{"compound": "NiPt2Fe4Mn", "space_group": "Pm, No. 6", "method": "MACE-MPA-0 (machine-learned potential)", "formation energy [eV/atom]": -0.12}
{"compound": "HgIn7", "space_group": "Fm-3m", "method": "AM05", "remark": "doubtful: it includes the strain energy of another functional's geometry", "formation energy [eV/atom]": -0.06}